Calculated properties

With r2SCAN+rVV10, we obtain for As3KSi3 (Cmc21, no. 36) a formation energy of -0.30 eV/atom.
With r2SCAN meta-GGA, we obtain for Zr6RuSi2 (P-62m) a formation energy of -0.60 eV/atom.
With r2SCAN meta-GGA, we obtain for LuZn3Hf3F21 (C2/c) a formation energy of -3.61 eV/atom.
Calculations on Sc2CS (P63/mmc) with HSE06 hybrid DFT yield a formation energy of -1.49 eV/atom.
Calculations on F2Mo3O6 (P2/m, no. 10) (NSP calculation) with r2SCAN meta-GGA yield a formation energy of -2.20 eV/atom.
Calculations on ScMgAg2 (Fm-3m) with r2SCAN meta-GGA yield a formation energy of -0.27 eV/atom.
With r2SCAN+rVV10, we obtain for PbMo4Re2Se8 (P-1) a formation energy of -0.58 eV/atom.
Calculations on O4SrW (P21/c, no. 14) with r2SCAN+U yield a formation energy of -2.77 eV/atom. Experiment gives O4SrW (tetragonal, I41/a) a formation enthalpy of -1639.7 kJ/mol, or -2.8324 eV/atom (298 K).
With r2SCAN meta-GGA, we obtain for AsCu3S2 (Imm2, no. 44) a formation energy of -0.13 eV/atom.
Calculations on Au2CuTe4V (P-42m, no. 111) with r2SCAN meta-GGA yield a formation energy of -0.24 eV/atom.
With r2SCAN meta-GGA, we obtain for CFSc2 (P4/mmm, no. 123) a formation energy of -1.67 eV/atom.
With r2SCAN meta-GGA, we obtain for Cu4Ga3 (R3m, no. 160) a formation energy of -0.06 eV/atom.
With r2SCAN+U, we obtain for Al2As2Fe2O9 (Pbam, no. 55) a formation energy of -2.15 eV/atom.
With GGA-PBEsol, we obtain for Al4CuPt2 (R-3m, no. 166) a formation energy of -0.77 eV/atom.
Calculations on Sn(NH3)ICl (P-1) with rev-vdW-DF2 yield a formation energy of -0.58 eV/atom.
With r2SCAN+rVV10, we obtain for AlInSe3 (Cm, no. 8) a formation energy of -0.82 eV/atom.
Calculations on Ga3HfIr2Os2 (R3m, no. 160) with GGA-PBEsol yield a formation energy of -0.38 eV/atom.
With HSE06 hybrid DFT, we obtain for Al2GeN4Zn (I-42m, no. 121) a formation energy of -0.87 eV/atom.
Calculations on Al4GeO8 (P21) with r2SCAN meta-GGA yield a formation energy of -2.94 eV/atom.
Calculations on As4Cd4Si (P21, no. 4) (NSP calculation) with r2SCAN+rVV10 yield a formation energy of -0.12 eV/atom.
With r2SCAN meta-GGA, we obtain for Ge3Mg2Sr2 (Cmcm, no. 63) a formation energy of -0.55 eV/atom.
Calculations on ScTiRuRh (F-43m) with r2SCAN meta-GGA yield a formation energy of -0.86 eV/atom.
With r2SCAN meta-GGA, we obtain for Ge2LiO6Pd3 (C2/m, no. 12) a formation energy of -1.36 eV/atom.
With HSE06+D3, we obtain for GeSe2 (I41/a, no. 88) a formation energy of -0.26 eV/atom. In the lab, GeSe2 (phase not stated) shows a formation enthalpy of -93.2 kJ/mol (298.15 K).
Calculations on NaMgScTeSe2 (R3m) with r2SCAN meta-GGA yield a formation energy of -1.55 eV/atom.
Calculations on BiMgSb2 (R-3m, no. 166) with r2SCAN+rVV10 yield a formation energy of -0.07 eV/atom.
With r2SCAN meta-GGA, we obtain for HfMgO8Sb2 (Immm, no. 71) a formation energy of -2.38 eV/atom.
With HSE06 hybrid DFT, we obtain for Cd2B2O5 (P-1) a formation energy of -1.94 eV/atom.
With HSE06 hybrid DFT, we obtain for Cu2S4SbTl (C222, no. 21) a formation energy of -0.30 eV/atom.
Calculations on AlCuO2 (I-42d, no. 122) with r2SCAN meta-GGA yield a formation energy of -2.07 eV/atom.
With HSEsol, we obtain for wurtzite AlAs a formation energy of -0.60 eV/atom. As measured, AlAs (F-43m) has a formation enthalpy of -120 kJ/mol.
Calculations on GaO (Imm2, no. 44) with r2SCAN meta-GGA yield a formation energy of -1.73 eV/atom.